Calculated properties

r2SCAN meta-GGA run on BrCs₂H₃K₂ (space group Pmmm, No. 47) (remark: doubtful: the cell and its end members may not have kept one structure) finished: mixing energy relative to Cs₄H₃Br and K₄H₃Br in the Pmmm structure = 39.95 meV per atom